- ringwoodite (Mg₂O₄Si), (310) face: r2SCAN specific surface energy 1.81 J m-2
- Ba4Bi2O [I4/mmm]: AFQMC on cohesion (with the RPA's size correction) cohesive energy from auxiliary-field quantum Monte Carlo 3.84 eV atom⁻¹, relative correlation contribution to the cohesive energy 41.9 %
- Zr2Nb [P4/nmm]: r2SCAN ρ_calc 7.08 g/cm³, energy above the convex hull of competing phases 65 meV atom⁻¹, cohesive energy per atom 5.87 eV atom⁻¹, density of states at the Fermi level 1.40 per eV per atom
- β-ITe [C2/m, monoclinic]: rev-vdW-DF2 ΔHf -0.07 eV atom⁻¹ [observed: ITe (α, P-1): formation enthalpy -7.91 kJ/mol (298.15 K, e.m.f.)]
- rhombohedral Ir₅Ru₄ [R-3m, rhombohedral]: r2SCAN rigidity modulus 227 GPa, elastic modulus (E) 564 GPa
- monoclinic Co₂Ge₄Sm₃ [C2/m, monoclinic]: r2SCAN (remark: 4f moments left out) magnetization M 0.00 μB/atom
- orthorhombic AsInO₃ [Pnma, orthorhombic]: AFQMC on the volume (with the RPA's size correction) AFQMC atomic volume 12.34 Å³/atom, volume correction ΔV/V from AFQMC -1.4 %, bulk modulus from auxiliary-field quantum Monte Carlo 131.8 GPa
- tetragonal O₂Ra₅Sb₂ [P4/mmm, tetragonal]: HSE06 calculated band-gap energy 0.93 eV
- tetragonal Si₂TaTi₂ [P4/mbm, tetragonal]: r²SCAN+DMFT at 600 K with a fixed double counting, paramagnetic Eg (DMFT, paramagnetic) 0.0 eV, DMFT quasiparticle mass enhancement m*/mb 1.10, Sommerfeld coefficient γ per formula unit from DMFT 5.2 mJ/(mol K²), largest instantaneous local magnetic moment along one axis from DMFT 1.60 μ_B, largest screened local moment along one axis from paramagnetic DMFT 0.10 μ_B
- C6H4BO2Br [C2/c]: r²SCAN+rVV10 ρ_calc 2.06 g/cm³, energy above the convex hull of competing phases 245 meV atom⁻¹, cohesive energy per atom 5.36 eV atom⁻¹
- trigonal BiIn₃Te₂ [P-3m1, trigonal]: the RPA on the volume (on r²SCAN's orbitals) equilibrium volume V0 within the random phase approximation (RPA) 29.54 Å³/atom
- PdZrF6 [Fm-3m]: HSE06 volume per atom 18.2 Å³/atom